Calculated properties

* In5AlP4As2 (P3m1), +1.6% biaxial strain in the (0001) plane: DFT-HSE06 calculated minimum direct energy gap 1.192 eV, total energy per atom referenced to zero strain 5.886 meV atom⁻¹, mean biaxial stress (tension positive) 2.246 GPa